Relaxed structures from a DFT study of interstitial H at the Sb core of the 90° Shockley partial in GaSb (F-43m)

They can include metastable forms and reference structures, such as a clean host or a free molecule. Learned potentials proposed many of the starting structures, and made any amorphous part.

The defect in the dipole's cell (Ga288HSb288, charge -1), relaxed in r2SCAN:
577
Lattice="21.2393 -21.3152 0.0118 23.7565 21.3152 -0.032 0 0 17.3492" pbc="T T T"
Sb 22.121 -18.21 0.016
Ga 24.595 -17.313 0.014
Sb 24.489 -14.656 0.013
Sb 16.975 -14.645 0.023
Ga 19.48 -13.756 0.021
Ga 26.955 -13.722 0.006
Sb 11.879 -11.074 0.017
Sb 19.446 -11.091 0.016
Sb 26.921 -11.08 0.004
Ga 21.953 -10.209 0.011
Sb 29.428 -7.566 0
Sb 21.984 -7.549 0.013
Ga 24.49 -6.659 0.007
Ga 31.92 -6.702 0.021
Ga 9.305 -6.621 0.023
Ga 16.986 -6.645 0.006
Sb 31.971 -4.052 0.02
Sb 9.212 -3.957 0.023
Sb 17.105 -3.984 0
Sb 24.606 -3.999 0.007
Ga 4.149 -3.105 0.021
Ga 19.654 -3.108 0.006
Ga 27.115 -3.102 -0.002
Sb 20.008 -0.461 0.006
Ga 1.229 0.446 0.037
Ga 22.521 0.455 -0.011
Sb 22.849 3.102 0.002
Sb 15.514 3.231 0.004
Ga 25.373 4.007 0.002
Ga 40.892 4.007 -0.011
Ga 17.992 4.052 0.006
Sb 33.126 6.586 0.04
Sb 18.066 6.685 0.009
Sb 25.502 6.664 0.004
Ga 28.028 7.54 0.009
Ga 20.551 7.562 0.002
Ga 35.652 7.55 0.037
Sb 13.126 10.18 -0.013
Sb 20.576 10.208 0.005
Sb 28.068 10.205 0.004
Ga 15.609 11.045 0.029
Ga 23.063 11.105 -0.003
Ga 30.588 11.09 0.018
Sb 23.024 13.76 -0.006
Sb 30.558 13.762 0
Ga 18.055 14.578 -0.012
Ga 25.517 14.653 -0.008
Sb 25.41 17.31 -0.016
Ga 20.41 18.173 -0.017
Sb 3.772 -0.45 0.102
Ga 8.6 0.427 0.081
Ga 33.067 3.883 0.091
Sb 15.584 13.681 0.071
Ga 34.471 -3.253 0.194
H 35.706 4.529 0.232
Ga 14.946 0.672 0.346
Sb 34.996 -0.679 0.707
Ga 12.657 0.66 1.344
Ga 36.564 4.103 1.541
Sb 37.625 -0.639 1.947
Sb 13.227 -3.861 2.008
Sb 11.877 3.152 2.027
Sb 30.627 -11.101 2.148
Ga 13.175 -6.55 2.101
Ga 15.856 -3.047 2.148
Sb 31.072 -0.521 2.127
Ga 26.274 0.458 2.1
Ga 42.512 0.476 2.143
Ga 7.031 4.051 2.124
Ga 14.286 4.145 2.137
Ga 9.417 7.588 2.1
Ga 24.121 18.193 2.15
Sb 18.39 -18.19 2.203
Ga 20.876 -17.3 2.189
Sb 20.753 -14.646 2.184
Sb 28.19 -14.625 2.157
Ga 15.696 -13.771 2.21
Ga 23.243 -13.761 2.178
Sb 15.667 -11.088 2.18
Sb 23.2 -11.105 2.176
Ga 33.127 -10.288 2.163
Ga 10.628 -10.16 2.199
Ga 18.185 -10.196 2.187
Ga 25.688 -10.209 2.176
Sb 33.115 -7.663 2.169
Sb 25.711 -7.557 2.175
Sb 10.635 -7.463 2.188
Sb 18.218 -7.526 2.193
Ga 20.744 -6.654 2.184
Ga 28.204 -6.682 2.166
Sb 5.457 -3.972 2.199
Sb 20.865 -3.993 2.19
Sb 28.292 -4.028 2.167
Ga 38.003 -3.252 2.165
Ga 30.784 -3.172 2.189
Ga 23.391 -3.094 2.174
Ga 7.964 -3.022 2.236
Sb 16.41 -0.432 2.248
Sb 23.724 -0.445 2.158
Ga 18.902 0.444 2.208
Sb 4.596 3.098 2.172
Sb 19.145 3.1 2.177
Sb 26.627 3.103 2.16
Ga 21.64 3.998 2.175
Ga 29.199 3.959 2.161
Sb 29.302 6.635 2.169
Sb 21.763 6.654 2.172
Sb 36.921 6.673 2.208
Sb 14.352 6.755 2.173
Ga 31.853 7.492 2.207
Ga 16.847 7.558 2.179
Ga 24.263 7.558 2.172
Sb 16.856 10.19 2.192
Sb 24.307 10.217 2.17
Sb 31.875 10.192 2.185
Ga 19.331 11.086 2.174
Ga 26.813 11.111 2.169
Sb 19.291 13.732 2.171
Sb 26.79 13.774 2.165
Ga 21.765 14.633 2.165
Ga 29.298 14.678 2.172
Sb 21.654 17.284 2.155
Sb 23.773 20.85 2.16
Ga 35.589 -6.812 2.28
Ga 5.084 0.454 2.253
Sb 34.188 2.949 2.331
Sb 35.564 -4.184 2.381
Sb 7.675 -0.359 2.419
Ga 33.509 0.403 2.619
Sb 12.667 -0.381 3.876
Sb 38.213 3.182 4.092
Ga 12.079 -2.976 4.232
Sb 41.214 -0.458 4.241
Ga 38.667 0.571 4.221
Ga 10.672 4.105 4.225
Sb 24.482 -14.659 4.347
Ga 26.959 -13.77 4.34
Sb 19.448 -11.106 4.347
Sb 26.907 -11.125 4.34
Ga 29.388 -10.256 4.324
Ga 14.398 -10.157 4.339
Ga 21.954 -10.22 4.345
Sb 21.989 -7.56 4.345
Sb 29.381 -7.624 4.334
Sb 14.412 -7.463 4.31
Ga 31.881 -6.852 4.338
Ga 24.489 -6.661 4.342
Sb 31.879 -4.237 4.335
Sb 24.606 -4.004 4.338
Ga 27.109 -3.111 4.334
Sb 27.376 -0.458 4.312
Ga 29.863 0.443 4.253
Ga 1.248 0.455 4.33
Sb 15.434 3.098 4.281
Sb 22.862 3.102 4.34
Sb 8.207 3.225 4.327
Ga 17.919 3.981 4.34
Ga 25.388 4.003 4.331
Ga 40.753 3.957 4.318
Sb 18.035 6.635 4.345
Sb 10.656 6.734 4.253
Sb 25.517 6.667 4.334
Ga 20.524 7.529 4.338
Ga 13.128 7.598 4.34
Ga 28.044 7.555 4.332
Sb 13.119 10.221 4.344
Sb 20.561 10.181 4.337
Sb 28.092 10.23 4.332
Ga 23.048 11.089 4.338
Ga 30.618 11.138 4.342
Sb 23.013 13.744 4.333
Sb 30.623 13.828 4.333
Ga 18.055 14.599 4.349
Ga 25.503 14.638 4.329
Sb 25.387 17.294 4.321
Ga 20.406 18.208 4.314
Sb 22.134 -18.206 4.353
Ga 24.607 -17.308 4.355
Sb 16.985 -14.677 4.36
Ga 19.482 -13.77 4.354
Sb 11.879 -11.091 4.372
Ga 16.958 -6.607 4.36
Ga 9.389 -6.498 4.365
Sb 39.216 -4.071 4.356
Sb 17.045 -3.935 4.369
Sb 9.413 -3.788 4.365
Ga 4.116 -3.12 4.355
Ga 19.619 -3.086 4.355
Sb 3.757 -0.461 4.354
Sb 19.986 -0.44 4.429
Ga 15.152 0.426 4.396
Ga 22.536 0.452 4.366
Sb 30.405 3.061 4.374
Sb 33.101 6.581 4.412
Ga 35.636 7.53 4.38
Ga 15.62 11.031 4.37
Sb 15.605 13.656 4.41
Ga 34.29 -3.294 4.549
Ga 33.024 3.878 4.501
Ga 8.789 0.658 4.694
Sb 33.796 -0.706 5.079
Ga 11.071 0.649 5.698
Sb 31.146 -0.678 6.27
Sb 37.671 -0.49 6.413
Ga 42.489 0.457 6.412
Sb 11.819 3.138 6.373
Ga 37.108 3.951 6.419
Ga 9.429 7.572 6.443
Sb 18.356 -18.206 6.5
Ga 20.852 -17.315 6.516
Sb 20.745 -14.656 6.524
Sb 28.189 -14.615 6.524
Ga 23.238 -13.773 6.521
Ga 15.703 -13.75 6.509
Sb 15.676 -11.077 6.502
Sb 23.19 -11.115 6.517
Sb 30.632 -11.106 6.49
Ga 33.119 -10.252 6.525
Ga 10.623 -10.158 6.536
Ga 18.196 -10.201 6.513
Ga 25.679 -10.224 6.507
Sb 25.696 -7.574 6.512
Sb 33.112 -7.627 6.534
Sb 10.633 -7.465 6.534
Sb 18.23 -7.538 6.509
Ga 20.753 -6.661 6.512
Ga 28.189 -6.714 6.506
Ga 13.17 -6.553 6.501
Sb 28.25 -4.072 6.509
Sb 5.43 -4.007 6.513
Sb 20.876 -4.003 6.508
Sb 13.216 -3.862 6.488
Ga 30.74 -3.278 6.485
Ga 37.963 -3.154 6.501
Ga 7.924 -3.05 6.512
Ga 23.402 -3.103 6.509
Sb 23.747 -0.456 6.523
Ga 26.254 0.474 6.503
Sb 4.599 3.111 6.513
Sb 19.12 3.089 6.513
Sb 26.602 3.118 6.515
Ga 14.303 4.002 6.466
Ga 21.63 3.985 6.504
Ga 29.149 4.001 6.511
Ga 7.044 4.065 6.524
Sb 21.757 6.646 6.507
Sb 36.957 6.633 6.52
Sb 14.33 6.651 6.487
Sb 29.284 6.665 6.513
Ga 16.816 7.522 6.514
Ga 24.261 7.543 6.503
Ga 31.828 7.536 6.543
Sb 16.844 10.164 6.536
Sb 24.303 10.203 6.503
Sb 31.863 10.22 6.522
Ga 19.326 11.057 6.506
Ga 26.81 11.091 6.501
Sb 19.3 13.702 6.501
Sb 26.778 13.754 6.496
Ga 21.763 14.643 6.497
Ga 29.283 14.648 6.496
Sb 21.655 17.3 6.486
Ga 24.127 18.205 6.488
Sb 23.799 20.866 6.465
Ga 35.6 -6.804 6.584
Ga 15.809 -3.006 6.562
Sb 7.335 -0.436 6.617
Ga 4.856 0.449 6.561
Ga 18.672 0.449 6.588
Sb 34.547 3.077 6.638
Sb 35.573 -4.175 6.653
Sb 16.069 -0.347 6.744
Ga 35.245 0.501 6.942
Sb 11.071 -0.413 8.207
Ga 38.9 0.435 8.544
Sb 14.445 -7.52 8.646
Sb 39.206 -4.1 8.647
Ga 11.71 -3.006 8.558
Sb 27.55 -0.459 8.603
Sb 41.385 -0.469 8.621
Ga 30.137 0.448 8.551
Sb 30.476 3.09 8.639
Sb 38.348 3.06 8.638
Ga 10.688 4.086 8.561
Sb 10.649 6.712 8.611
Sb 22.122 -18.211 8.684
Ga 24.596 -17.313 8.687
Sb 24.492 -14.656 8.688
Sb 16.973 -14.646 8.687
Ga 19.482 -13.758 8.693
Ga 26.957 -13.722 8.682
Sb 11.883 -11.103 8.702
Sb 19.444 -11.093 8.689
Sb 26.921 -11.08 8.679
Ga 14.407 -10.199 8.675
Ga 21.952 -10.211 8.686
Ga 29.413 -10.211 8.658
Sb 29.429 -7.566 8.674
Sb 21.984 -7.55 8.688
Ga 24.491 -6.659 8.683
Ga 31.92 -6.703 8.696
Ga 9.304 -6.619 8.702
Ga 16.982 -6.65 8.681
Sb 31.969 -4.054 8.695
Sb 9.211 -3.956 8.7
Sb 17.102 -3.988 8.675
Sb 24.609 -3.998 8.683
Ga 4.148 -3.106 8.695
Ga 19.652 -3.111 8.682
Ga 27.119 -3.099 8.675
Sb 20.006 -0.463 8.682
Ga 1.229 0.446 8.709
Ga 22.518 0.454 8.666
Sb 8.272 3.106 8.661
Sb 22.845 3.101 8.68
Sb 15.513 3.232 8.678
Ga 33.088 3.903 8.741
Ga 25.368 4.008 8.682
Ga 40.847 4.005 8.657
Ga 17.991 4.053 8.68
Sb 33.103 6.599 8.706
Sb 18.066 6.685 8.684
Sb 25.501 6.664 8.679
Ga 28.026 7.544 8.684
Ga 35.639 7.512 8.679
Ga 13.133 7.554 8.652
Ga 20.55 7.562 8.677
Sb 13.126 10.18 8.661
Sb 20.575 10.208 8.679
Sb 28.065 10.208 8.679
Ga 15.61 11.044 8.704
Ga 23.062 11.106 8.671
Ga 30.585 11.091 8.694
Sb 15.585 13.679 8.746
Sb 23.024 13.762 8.666
Sb 30.557 13.762 8.676
Ga 18.055 14.576 8.659
Ga 25.517 14.653 8.666
Sb 25.41 17.31 8.656
Ga 20.403 18.183 8.657
Sb 3.772 -0.451 8.777
Ga 8.6 0.428 8.756
Ga 34.47 -3.26 8.865
Ga 14.945 0.672 9.021
Sb 34.99 -0.682 9.367
Ga 12.657 0.66 10.018
Sb 37.628 -0.659 10.589
Sb 13.226 -3.864 10.683
Sb 11.877 3.152 10.702
Sb 18.395 -18.196 10.848
Sb 28.192 -14.624 10.832
Sb 30.628 -11.101 10.823
Ga 33.128 -10.289 10.838
Sb 33.116 -7.664 10.844
Sb 25.716 -7.554 10.85
Ga 28.21 -6.675 10.841
Ga 13.174 -6.553 10.776
Sb 28.304 -4.019 10.843
Ga 38.006 -3.273 10.838
Ga 23.39 -3.097 10.849
Ga 15.855 -3.049 10.823
Sb 31.107 -0.499 10.803
Sb 23.725 -0.447 10.832
Ga 26.276 0.458 10.774
Ga 42.511 0.468 10.811
Sb 4.601 3.098 10.843
Sb 26.633 3.104 10.832
Ga 36.951 3.849 10.808
Ga 21.635 3.999 10.85
Ga 29.209 3.961 10.839
Ga 7.034 4.052 10.797
Ga 14.286 4.145 10.812
Sb 29.3 6.637 10.844
Sb 36.887 6.561 10.845
Sb 21.763 6.654 10.847
Sb 14.352 6.755 10.847
Ga 9.418 7.588 10.775
Ga 24.263 7.559 10.847
Sb 24.305 10.218 10.844
Ga 19.331 11.086 10.848
Ga 26.811 11.112 10.845
Sb 19.291 13.731 10.844
Sb 26.789 13.775 10.839
Ga 21.765 14.634 10.837
Ga 29.298 14.678 10.847
Sb 21.653 17.285 10.824
Ga 24.122 18.191 10.823
Sb 23.775 20.849 10.833
Ga 20.883 -17.299 10.855
Sb 20.754 -14.645 10.857
Ga 15.661 -13.807 10.861
Ga 23.245 -13.76 10.853
Sb 15.651 -11.115 10.854
Sb 23.202 -11.104 10.85
Ga 10.629 -10.171 10.877
Ga 18.175 -10.214 10.861
Ga 25.691 -10.206 10.851
Sb 10.635 -7.47 10.862
Sb 18.211 -7.54 10.868
Ga 20.738 -6.662 10.858
Sb 5.457 -3.972 10.873
Sb 20.863 -3.998 10.864
Ga 30.799 -3.156 10.866
Ga 7.962 -3.019 10.909
Sb 16.409 -0.434 10.923
Ga 18.899 0.444 10.882
Ga 5.085 0.455 10.926
Sb 19.141 3.099 10.852
Ga 31.851 7.495 10.893
Ga 16.847 7.558 10.854
Sb 16.856 10.19 10.868
Sb 31.872 10.192 10.861
Ga 35.59 -6.816 10.954
Sb 34.295 3.007 10.967
Sb 35.562 -4.186 11.053
Sb 7.676 -0.358 11.093
Ga 33.557 0.441 11.289
Sb 12.667 -0.382 12.55
Ga 12.078 -2.976 12.906
Sb 41.231 -0.469 12.919
Ga 29.872 0.447 12.922
Ga 38.656 0.449 12.872
Ga 10.672 4.105 12.9
Sb 10.657 6.733 12.928
Sb 22.141 -18.207 13.019
Ga 24.612 -17.307 13.025
Sb 16.971 -14.66 13.027
Sb 24.484 -14.658 13.022
Ga 19.482 -13.769 13.025
Ga 26.96 -13.769 13.015
Sb 11.883 -11.118 13.039
Sb 19.447 -11.106 13.023
Sb 26.908 -11.124 13.014
Ga 29.389 -10.254 12.998
Ga 14.394 -10.168 13.014
Ga 21.955 -10.22 13.02
Sb 21.989 -7.56 13.019
Sb 29.382 -7.623 13.009
Sb 14.41 -7.471 12.984
Ga 31.882 -6.851 13.012
Ga 24.49 -6.66 13.016
Ga 16.956 -6.613 13.034
Ga 9.388 -6.496 13.035
Sb 31.882 -4.235 13.01
Sb 39.219 -4.077 13.033
Sb 24.608 -4.004 13.012
Sb 17.044 -3.939 13.043
Sb 9.412 -3.787 13.037
Ga 4.116 -3.121 13.028
Ga 19.617 -3.088 13.029
Ga 27.113 -3.109 13.008
Sb 3.76 -0.462 13.028
Sb 27.383 -0.456 12.983
Ga 1.251 0.454 13.002
Ga 22.534 0.451 13.038
Sb 15.433 3.098 12.956
Sb 22.861 3.102 13.011
Sb 30.432 3.061 13.037
Sb 38.327 3.09 12.96
Sb 8.206 3.226 13.002
Ga 17.918 3.982 13.015
Ga 25.386 4.004 13
Ga 40.849 3.993 12.977
Sb 18.035 6.635 13.02
Sb 25.518 6.668 13.008
Ga 20.524 7.53 13.013
Ga 35.641 7.49 13.039
Ga 13.128 7.598 13.014
Ga 28.046 7.556 13.01
Sb 13.119 10.22 13.019
Sb 20.561 10.182 13.011
Sb 28.091 10.23 13.007
Ga 15.62 11.031 13.045
Ga 23.047 11.088 13.013
Ga 30.617 11.137 13.02
Sb 23.013 13.744 13.006
Sb 30.623 13.828 13.008
Ga 18.056 14.593 13.023
Ga 25.503 14.637 13.004
Sb 25.388 17.293 12.994
Ga 20.412 18.197 12.989
Sb 19.985 -0.442 13.103
Ga 15.151 0.426 13.071
Sb 33.099 6.578 13.094
Sb 15.604 13.656 13.086
Ga 34.292 -3.289 13.22
Ga 33.066 3.876 13.153
Ga 8.79 0.659 13.368
Sb 33.804 -0.698 13.747
Ga 11.071 0.649 14.372
Sb 31.151 -0.67 14.944
Sb 11.818 3.138 15.049
Sb 37.667 -0.515 15.104
Ga 42.497 0.452 15.094
Ga 14.302 4.001 15.141
Ga 9.428 7.571 15.118
Sb 23.805 20.864 15.138
Sb 18.386 -18.207 15.178
Ga 20.875 -17.311 15.184
Sb 20.743 -14.654 15.198
Sb 28.189 -14.616 15.199
Ga 15.697 -13.757 15.197
Ga 23.237 -13.771 15.194
Sb 15.675 -11.082 15.178
Sb 23.192 -11.114 15.192
Sb 30.631 -11.107 15.164
Ga 33.117 -10.254 15.2
Ga 10.624 -10.157 15.198
Ga 18.194 -10.204 15.19
Ga 25.68 -10.222 15.181
Sb 25.698 -7.573 15.186
Sb 33.109 -7.629 15.209
Sb 10.633 -7.464 15.199
Sb 18.229 -7.54 15.184
Ga 20.752 -6.661 15.186
Ga 28.191 -6.712 15.18
Ga 13.171 -6.554 15.173
Sb 28.254 -4.069 15.184
Sb 5.43 -4.007 15.187
Sb 20.876 -4.003 15.181
Sb 13.216 -3.863 15.161
Ga 30.744 -3.271 15.159
Ga 37.963 -3.175 15.18
Ga 7.924 -3.051 15.186
Ga 23.402 -3.103 15.182
Ga 15.809 -3.007 15.235
Sb 23.747 -0.456 15.194
Ga 4.856 0.449 15.235
Ga 26.254 0.474 15.172
Sb 4.597 3.111 15.187
Sb 19.121 3.089 15.187
Sb 26.603 3.117 15.178
Ga 21.632 3.985 15.178
Ga 29.151 3.997 15.173
Ga 37.07 3.957 15.191
Ga 7.042 4.064 15.199
Sb 21.757 6.646 15.181
Sb 36.949 6.635 15.211
Sb 14.33 6.651 15.162
Sb 29.289 6.662 15.188
Ga 16.816 7.523 15.189
Ga 24.262 7.542 15.177
Ga 31.837 7.529 15.24
Sb 16.843 10.164 15.211
Sb 24.303 10.203 15.178
Sb 31.866 10.216 15.196
Ga 19.326 11.057 15.181
Ga 26.81 11.091 15.177
Sb 19.299 13.702 15.178
Sb 26.778 13.753 15.171
Ga 21.765 14.637 15.172
Ga 29.283 14.648 15.17
Sb 21.66 17.293 15.161
Ga 24.13 18.202 15.163
Ga 35.596 -6.804 15.259
Sb 35.566 -4.176 15.328
Sb 7.336 -0.436 15.29
Ga 18.672 0.448 15.262
Sb 34.527 3.059 15.32
Sb 16.069 -0.348 15.418
Ga 35.244 0.49 15.626
Sb 11.071 -0.413 16.881
Ga 11.711 -3.006 17.232
Ga 38.915 0.396 17.23
Ga 30.121 0.452 17.225
Ga 10.686 4.085 17.237
Ga 29.412 -10.211 17.333
Sb 14.449 -7.514 17.32
Sb 39.208 -4.099 17.33
Sb 27.541 -0.462 17.276
Sb 41.4 -0.483 17.301
Sb 38.434 3.02 17.298
Sb 8.269 3.105 17.336
Sb 30.45 3.089 17.305
Sb 10.648 6.711 17.286
Ga 13.132 7.553 17.327
Ga 14.407 -10.191 17.35
